First-principles data

C4CrV4 (No. 87) by r²SCAN -> net moment 0.00 μB per atom
bismuth oxysulfide (No. 58) by r²SCAN+rVV10 with the gap of HSE06, with independent particles -> film's extinction coefficient k at 248 nm 2.57, film's refractive index n at 248 nm 3.09
Co4FeMn3 (No. 123) by phonons alone in PBEsol, with the spins held in order, at 300 K -> phonon-limited mean free path of electrons at 300 K 18.6 nm, phonon-limited resistivity at 300 K 11.44 μΩ cm
Ga7Rh3 (No. 229) by r²SCAN -> energy of formation -0.44 eV per atom
ClHfK2Te2 (No. 164) by r²SCAN+rVV10 -> resistivity times mean free path 34.8 10⁻¹⁶ Ω m², resistivity times mean free path, along the best axis 23.2 10⁻¹⁶ Ω m², spin polarisation of the current, negative for the minority spin 4 %
Cu2MgO4 (Pbcm) by r²SCAN with the gap of HSE06, with independent particles -> film's extinction coefficient k at 365 nm 2.01, film's refractive index n at 365 nm 3.54
Ag2O12V3YZn2 (No. 142) by HSE06 -> calculated band gap 3.42 eV
RaNbO3 (Pm-3m) by r²SCAN (remark: the magnetic order is undecided) -> largest atomic moment 0.07 μB, magnetisation 0.02 T, size of the spin polarisation at Fermi level 3 %, lead of parallel spins over the best other order 1 meV per magnetic atom